First-principles data

Formula  Symmetry  System  Method  Remark  Result
MnFe2CoNi8  C2/m  +1% uniaxial strain along [100]  DFT-PBEsol  -  total magnetic moment per atom 1.27 μB per atom
SnS2  -  sheet, -0.8% uniaxial strain along a shortest lattice vector  PW91  -  calculated electronic band gap 1.49 eV
tetragonal Co2FeMn  I-4m2  on the lattice of MnFePt2  WC  -  total magnetic moment per atom 0.66 μB per atom
tetragonal Ru2Sr3O5Br2  I4/mmm  +1.5% biaxial strain in the (001) plane  DFT-PBEsol  -  a-axis lattice constant 4.022 Å; c 24.73 Å; mass per unit volume 5.849 g/cm3; average nearest-neighbour interatomic distance 2.316 Å; shortest Sr nearest-neighbour distance 2.515 Å; maximum first-shell bond length around strontium 2.931 Å
trigonal V2SSe2  P-3m1  -  PBE+D3(BJ)  -  near-Fermi-level density of states (DOS, window half-width ≈ 0.2 eV) 0.663 states/eV per atom; spin polarisation of the electronic states near the Fermi level 97.21 %; largest atomic spin magnetic moment 1.898 μB
monoclinic V2ZnCuO7  C2  -  DFT-r2SCAN  -  largest atomic spin magnetic moment 0.660 μB
rhombohedral NbTaAg2O6  R-3  +1% uniaxial strain along [0001]  DFT-PBEsol  -  calculated electronic band gap 1.34 eV
orthorhombic AgMo  Cmmm  -1.6% biaxial strain in the (100) plane  PET-OMat-S (machine-learned potential)  -  E_strain 0.752 meV atom⁻¹; mean in-plane stress σ∥ (positive = tensile) -0.056 GPa
ScBi2AlO6  R-3  -  DFT-PBEsol  -  frequency of the lowest Γ-point optical mode (negative values denote imaginary frequencies) 95.33 cm^-1; one-third of the trace of the high-frequency dielectric tensor 6.521; orientationally averaged refractive index in the long-wavelength limit 2.554; linear birefringence (e-ray index minus o-ray index) -0.169
ZnCuMn4O8  F-43m  -  MACE-MPA-0 (machine-learned potential)  without LO-TO splitting  highest optical phonon frequency at Γ 551 cm^-1
trigonal Sn3SSeTe  P3m1  -  DFT-HSE06  doubtful: the step to a band edge, which was taken from another method's bands, may not hold here  calculated electronic band gap 0.00 eV
trigonal Cd6S5Se  P3m1  -  Stillinger-Weber (force field)  -  polycrystalline shear modulus in the Voigt-Reuss-Hill approximation 39.64 GPa; E_Hill 97.37 GPa; C11 114.7 GPa; C12 34.44 GPa; C13 30.10 GPa; C33 119.1 GPa
trigonal MoSeTe  P-3m1  -2.4% biaxial strain in the (0001) plane  HSE06@PBE  -  calculated electronic band gap 0.86 eV
cubic ordered Hf0.75Zr0.25N  Pm-3m  -  DFT-PBEsol  -  formation energy from the elements -1.98 eV/atom
Fe3PtNi8  Pmmm  +3% biaxial strain in the (001) plane, other dimensions held  DFT-PBEsol  -  total magnetic moment per atom 1.18 μB per atom
monoclinic W3Nb2C2N3  Pm  +1% biaxial strain in the (010) plane  DFT (LDA)  -  maximum first-shell bond length around nitrogen 2.219 Å; lattice strain perpendicular to the (010) planes -0.418 %